First-principles data

orthorhombic SrAl2Se4 (Cccm) / mBJ / mBJ-calculated energy gap E_g 3.97 eV
tetragonal NaBaFeF5 (I4/mmm) / r²SCAN / enthalpy of formation -3.11 eV/atom
monoclinic Na2GeRuO6 (C2/c) / r²SCAN / enthalpy of formation -1.51 eV/atom
orthorhombic Zr5Mn5Si5H3 (Pmmn), double counting: fixed, kelvin: 600 / PBEsol+DMFT at 600 K with a fixed double counting / DMFT magnetic-ion character of the band-edge states (lesser of the two edge values, 0 if there is no gap or a broad band defines it) 0.0 %
rhombohedral BaMg4GeSb2 (R-3m) / HSE / calculated direct band gap 1.32 eV
monoclinic K2MnTiS4 (C2) / GGA-PBE / magnetic moment 0.00 μB per atom
orthorhombic BaHgS2 (Pmc21) / HSE / calculated band gap 1.98 eV
rhombohedral Be2B3 (R-3m) / GGA-PBE / bulk modulus B 187 GPa